Q: What does DFT-PBEsol give for Sc2InAl2GaN6 [Pm, No. 6]?
A: The shear modulus (Hill average) is 133.6 GPa, the Young's modulus (Hill average) is 333.2 GPa, the highest zone-centre vibration of the computed cell is 690.0 cm⁻¹, the energy of mixing from Sc2InGa3N6 and Sc2InAl3N6 in the Pm structure is 8.972 meV/atom, the Poisson's ratio (Hill average) is 0.247 and the longitudinal speed of sound in a polycrystal is 8.414 km/s.

Task: estimate the SevenNet-l3i5 (machine-learned potential) result for Ta5V [Cmmm].
Answer: shear modulus (Hill average) 20.69 GPa, Young's modulus (Hill average) 59.96 GPa, Poisson's ratio (Hill average) 0.449, longitudinal speed of sound in a polycrystal 3.865 km/s, transverse speed of sound in a polycrystal 1.173 km/s and elastic Debye temperature 153.0 K

Q: What does PET-OMat-S (machine-learned potential) give for Ba4SrTe5 [I4/mmm, No. 139]?
A: The shear modulus (Hill average) is 16.64 GPa, the Young's modulus (Hill average) is 41.77 GPa, the elastic constant C11 is 49.42 GPa, the elastic constant C12 is 26.61 GPa, the elastic constant C13 is 9.29 GPa and the elastic constant C33 is 66.56 GPa.

Q: What does PET-OMAD-S (machine-learned potential) give for BAl2P2As [I-4m2, No. 119]?
A: The shear modulus (Hill average) is 48.38 GPa, the Young's modulus (Hill average) is 124.2 GPa, the elastic constant C11 is 156.8 GPa, the elastic constant C12 is 48.42 GPa, the elastic constant C13 is 70.72 GPa and the elastic constant C33 is 173.0 GPa.

Q: What does MACE-MPA-0 (machine-learned potential) give for AuScO2 [R-3m, No. 166]?
A: The shear modulus (Hill average) is 36.91 GPa, the Young's modulus (Hill average) is 100.8 GPa, the highest zone-centre vibration of the computed cell is 573.7 cm⁻¹, the Poisson's ratio (Hill average) is 0.366, the longitudinal speed of sound in a polycrystal is 4.680 km/s and the transverse speed of sound in a polycrystal is 2.151 km/s.

Task: estimate the PET-MAD-S 1.6 (machine-learned potential) result for Mg2CdZn2O5 [R-3m, No. 166].
Answer: shear modulus (Hill average) 79.71 GPa, Young's modulus (Hill average) 205.8 GPa, elastic constant C11 279.8 GPa, elastic constant C12 110.1 GPa, elastic constant C13 98.21 GPa and elastic constant C33 303.0 GPa

Task: estimate the DFT-HSE06 result for LiRuCl6 [R-3, No. 148] (remark: not the ground state).
Answer: shear modulus (Hill average) 7.09 GPa, Young's modulus (Hill average) 18.04 GPa, elastic constant C11 21.14 GPa, elastic constant C12 6.58 GPa, elastic constant C13 8.61 GPa and elastic constant C33 32.67 GPa

Task: estimate the SevenNet-l3i5 (machine-learned potential) result for Mg4Sc4ZnNi [Cmmm, No. 65] (remark: doubtful: it relaxed to a cell whose proportions differ from the given one's by over 8%).
Answer: shear modulus (Hill average) 19.56 GPa, Young's modulus (Hill average) 51.91 GPa, Poisson's ratio (Hill average) 0.327, longitudinal speed of sound in a polycrystal 4.929 km/s, transverse speed of sound in a polycrystal 2.498 km/s and elastic Debye temperature 301.0 K

Q: What does DFT-PBEsol give for Ca3Sn2PbS6 [C2/m, No. 12]?
A: The shear modulus (Hill average) is 33.47 GPa, the Young's modulus (Hill average) is 84.89 GPa, the Poisson's ratio (Hill average) is 0.268, the longitudinal speed of sound in a polycrystal is 4.866 km/s, the transverse speed of sound in a polycrystal is 2.739 km/s and the elastic Debye temperature is 316.8 K.

Task: estimate the PET-MAD-S 1.6 (machine-learned potential) result for KNa2SbSe3S [Cm].
Answer: shear modulus (Hill average) 11.07 GPa, Young's modulus (Hill average) 26.62 GPa, Poisson's ratio (Hill average) 0.203, longitudinal speed of sound in a polycrystal 2.898 km/s, transverse speed of sound in a polycrystal 1.770 km/s and elastic Debye temperature 191.7 K

Task: estimate the MACE-MPA-0 (machine-learned potential) result for TiVW2 [Cmmm].
Answer: shear modulus (Hill average) 67.24 GPa, Young's modulus (Hill average) 183.2 GPa, Poisson's ratio (Hill average) 0.362, longitudinal speed of sound in a polycrystal 4.989 km/s, transverse speed of sound in a polycrystal 2.317 km/s and elastic Debye temperature 311.9 K

Q: What does MACE-MPA-0 (machine-learned potential) give for BaAuAlGe2 [I4mm, No. 107]?
A: The shear modulus (Hill average) is 22.55 GPa, the Young's modulus (Hill average) is 59.35 GPa, the elastic constant C11 is 75.94 GPa, the elastic constant C12 is 40.53 GPa, the elastic constant C13 is 41.24 GPa and the elastic constant C33 is 85.85 GPa.

Task: estimate the MACE-MPA-0 (machine-learned potential) result for Ba3Hg2Cd2As4 [P-3m1, No. 164].
Answer: shear modulus (Hill average) 16.32 GPa, Young's modulus (Hill average) 42.86 GPa, elastic constant C11 65.17 GPa, elastic constant C12 27.64 GPa, elastic constant C13 28.40 GPa and elastic constant C33 48.43 GPa

Task: estimate the Stillinger-Weber (force field) result for CdHgZnSe3 [Cc, No. 9].
Answer: shear modulus (Hill average) 25.31 GPa, Young's modulus (Hill average) 66.06 GPa, highest zone-centre vibration of the computed cell 308.9 cm⁻¹, energy of mixing from Cd2ZnSe3 and Hg2ZnSe3 in the Imm2 structure 0.119 meV/atom, Poisson's ratio (Hill average) 0.305 and longitudinal speed of sound in a polycrystal 3.717 km/s

Q: What does PET-OMat-S (machine-learned potential) give for RuCoNiAl3 [P4mm, No. 99]?
A: The shear modulus (Hill average) is 94.96 GPa, the Young's modulus (Hill average) is 240.3 GPa, the elastic constant C11 is 249.3 GPa, the elastic constant C12 is 133.8 GPa, the elastic constant C13 is 119.9 GPa and the elastic constant C33 is 293.8 GPa.

Q: What does SevenNet-0+D3(BJ) (machine-learned potential) give for RbZnSb [P6_3/mmc, No. 194]?
A: The shear modulus (Hill average) is 9.20 GPa, the Young's modulus (Hill average) is 24.33 GPa, the elastic constant C11 is 50.00 GPa, the elastic constant C12 is 29.07 GPa, the elastic constant C13 is 11.94 GPa and the elastic constant C33 is 23.45 GPa.